[GGA-PBEsol] hcp elemental silver, neutral lattice vacancy, 36-atom host supercell, chemical potentials taken from the elemental phases: formation enthalpy = 1.02 eV; vs expt.: Ag (Fm-3m): vacancy formation energy 1.09 eV (length and x-ray expansion)
[HSEsol] (10-11) titania surface (P6222, no. 180), 7.8-Å-thick slab: calculated minimum direct band gap = 5.155 eV; vs expt.: bulk TiO2 (anatase, I41/amd): smallest direct gap 3.5 eV
[GGA-PBEsol] LuN (Fm-3m), (001) surface, 7.0 Å film: surface energy per unit area = 1.34 J/m²
[HSE] (110) YSc2N3 surface (I4/mmm, no. 139), 4.6-Å-thick slab: ionization potential (IP) = 3.42 eV
[PET-MAD-S 1.6 (machine-learned potential)] Cs2PbSnCl6 (Fm-3m, no. 225): mean atomic volume = 35.5 A^3/atom
[rev-vdW-DF2] WSeTe (P63mc, no. 186), sheet, number of layers: 2 (remark: doubtful): electron affinity χ = 4.68 eV
[GGA-PBE] ordered AlAs0.5Sb0.5 (P3m1, no. 156): unit cell dimension a = 4.219 Å, c-axis length = 6.955 Å
[HSE] GeSi3 (P3m1), (11-20) surface, 7.7 Å film, hydrogen-capped: electron affinity χ = 2.88 eV
[GGA-PBEsol] Mo3WPt6Au6 (I4mm, no. 107) (remark: doubtful: it includes the strain energy of another functional's geometry): heat of formation = 0.26 eV atom⁻¹
[PBE+D3(BJ)] InP (P4/nmm), sheet, 1 layer (remark: doubtful): density of states at the Fermi level = 0.138 states/eV per atom
[GGA-PBEsol] AuAl (P21/m), (010) surface, 7.0 Å film: electronic DOS in a window of about ±0.4 eV centered on the Fermi energy = 0.336 states/eV per atom
[GGA-PBE] 3R-tantalum(IV) sulfide, sheet, number of layers: 4: electronic DOS in a window of about ±0.2 eV centered on the Fermi energy = 0.724 states/eV per atom
[AM05] PtNi7 (C2/m, no. 12) (remark: doubtful: it includes the strain energy of another functional's geometry): heat of formation = -0.03 eV atom⁻¹
[GGA-PBE] OsO3 (Pm-3m), H substituting for O, 1 in 24 (remark: doubtful): substitution energy E_sub = 2.42 eV
[PET-OMat-S (machine-learned potential)] InGaSb2 (P3m1), (11-20) surface, 4.5 Å film: surface energy per unit area = 0.30 J/m²
[GGA-PBE] ZrGeSi2N4O2 (P1, no. 1) (remark: doubtful: it includes the strain energy of another functional's geometry): mixing enthalpy with respect to Cm GeSiN2O and Cm ZrSiN2O = 23.41 meV atom⁻¹